r2SCAN+rVV10 run on Pca2_1 Hf0.5Zr0.5O2 (111) slab in vacuum (5 cation layers), polar axis c, Hf and Zr in alternate planes, at -3% biaxial strain, bare, faces named by its polarization as cut (remark: not checked against measurements; the film left that phase as it relaxed, and what it became depends on the search) finished: mean bond length of oxygen with 3 cation neighbours on the positively polarised face = 2.19 Å, mean Bader charge of 3-coordinate oxygen at the positively polarised face = -1.34 e, mean bond length of oxygen with 4 cation neighbours on the positively polarised face = 2.19 Å, mean Bader charge of 4-coordinate oxygen at the positively polarised face = -1.34 e
r2SCAN+rVV10 run on free-standing HfO2 slab (parent phase: antipolar orthorhombic Pbca, orientation: (001), cation layers: 6), Miller indices referred to a 10.0 × 5.2 × 5.0 Å cell, 2 H2O adsorbed per 52 Å² surface cell on each side (remark: not checked against measurements; sensitive to the arrangement of H) finished: mean d(M–O_3c) on the lower-E_vac face = 2.08 Å, mean net Bader charge of O with 3 nearest-neighbor cations at the face with the lower E_vac = -1.28 e, mean d(M–O_4c) on the lower-E_vac face = 2.20 Å, mean net Bader charge of O with 4 nearest-neighbor cations at the face with the lower E_vac = -1.35 e, average bond length of 1-fold cation-coordinated OH at the termination with the lower vacuum level = 1.97 Å, average Bader charge of OH bonded to 1 cation on the surface with the lower vacuum level = -0.65 e
r2SCAN+rVV10 run on Pca2_1 ZrO2 (111) slab in vacuum (5 cation layers), polar axis: c, adsorbate: O as peroxide, atoms added per face per cell: 4, cell area: 46 Å² (remark: not checked against measurements) finished: mean bond length of oxygen with 3 cation neighbours on the positively polarised face = 2.09 Å, mean Bader charge of 3-coordinate oxygen at the positively polarised face = -1.30 e, mean bond length of oxygen with 4 cation neighbours on the positively polarised face = 2.21 Å, mean Bader charge of 4-coordinate oxygen at the positively polarised face = -1.34 e, mean bond length of peroxide O bound to 2 cations (at the polarization's positive face) = 2.21 Å, mean Bader charge of peroxide O bound to 2 cations (at the polarization's positive face) = -0.64 e